formula & case & method & remark & result \\
\hline
aqueous cleavage of the Si-O bond of Si(OH)-O at a corner of the cube Si8O12, whose other corners bear H (a cluster model of SiO2) by water (helped by H3PO4) & with 3 extra explicit water molecules and 1 M etchant, via an associative route & LC-ωPBE-D3(BJ)/SMD//B3LYP-D4 & this method missed its lab check; in ωB97M-V/SMD it lies below a neighboring minimum, so is no barrier from that side & Gibbs energy of the first transition state relative to the separated reactants (Si-O forms and 2 H transfers, 25 °C) 77.5 kJ/mol \\
the aqueous cleavage of the Si-N bond of Si(OSiH3)(NH2)2-NHSiH3 (a cluster model of silicon oxynitride) by water (helped by H3PO4) & 3 further explicit waters, etchant at 1 mol/L, associative path & r2SCAN-D4/SMD//B3LYP-D4 & this method missed its lab check; no saddle was found, so a constrained structure stands in for it & Gibbs energy of the first transition state relative to the separated reactants (Si-O forms, 25 °C) 7.2 kJ/mol \\
the aqueous cleavage of the Si-N bond of Si(OSiH3)2(NH2)-NHSiH3 (a cluster model of silicon oxynitride) by H2PO4⁻ & 3 further explicit waters, etchant at 1 mol/L, associative path & ωB97M-V/C-PCM//B3LYP-D4 & this method missed its lab check; no saddle was found, so a constrained structure stands in for it & Gibbs energy of the first transition state relative to the separated reactants (Si-O forms, 25 °C) 45.4 kJ/mol \\
Si–O scission in Si(OH)F$_2$-OH(aq) by HF + H$_3$O⁺ & extra explicit H2O: 3, etchant: 1 mol/L, preassociated, mechanism: associative & DLPNO-CCSD(T)/CBS//B3LYP-D4 plus ωB97M-V/SMD solvation & this method missed its lab check & Gibbs energy of the first transition state relative to the separated reactants (Si-F forms and H transfer, 25 °C) 51.1 kJ/mol; Gibbs energy of the first intermediate relative to the separated reactants (adduct, 25 °C) 23.4 kJ/mol; Gibbs energy of the second intermediate relative to the separated reactants (adduct, 25 °C) 5.5 kJ/mol \\
aqueous oxidation of the Si-H bond of Si(SiH3)(PH2)(OH)-H (a cluster model of silicon with phosphorus) by peracetic acid & stepwise oxidation mechanism, 3 additional explicit waters, etchant concentration 1 mol/L & ωB97M-V/SMD//B3LYP-D4 & this method missed its lab check; in ωB97M-V/SMD it lies below a neighboring minimum, so is no barrier from that side & Gibbs energy of the first transition state relative to the separated reactants (Si-O forms and H transfer, 25 °C) 65.8 kJ/mol \\
the aqueous cleavage of the In-P bond of In(OH)2(H2O)-PH2 (a cluster model of InP) by acid hydrolysis with H3O⁺ & 3 further explicit waters, etchant at 1 mol/L, hydrolysis & ωB97M-V/SMD//B3LYP-D4 & this method missed its lab check; includes the metal's uptake of water; the metal may hold too few waters & Gibbs energy of the first transition state relative to the separated reactants (3 H transfers, 25 °C) 52.2 kJ/mol; Gibbs energy of the intermediate relative to the separated reactants (with the bond whole and no new group other than water on the metal, 25 °C) -10.1 kJ/mol; Gibbs energy of the product complex relative to the separated reactants (25 °C) -15.3 kJ/mol \\
Ge–Si bond oxidation by peracetic acid in water (Ge(OH)F$_2$–SiH$_3$ cluster model of SiGe) & stepwise oxidation mechanism, 3 additional explicit waters, etchant concentration 1 mol/L & r2SCAN-D4/SMD//B3LYP-D4 & this method missed its lab check; no saddle was found, so a constrained structure stands in for it & Gibbs energy of the first transition state relative to the separated reactants (Si-O forms, Ge-Si breaks and 2 H transfers, 25 °C) 32.5 kJ/mol \\
wet hydrolysis step breaking the Si–C bond of SiF$_3$–C$_2$H$_5$, a low-k film cluster model with or without prior plasma exposure & associative pathway in pure water, 3 extra explicit H2O & LC-ωPBE-D3(BJ)/SMD//B3LYP-D4 & this method missed its lab check; in ωB97M-V/SMD it lies below a neighboring minimum, so is no barrier from that side & Gibbs energy of the first transition state relative to the separated reactants (Si-O forms, 25 °C) 36.8 kJ/mol \\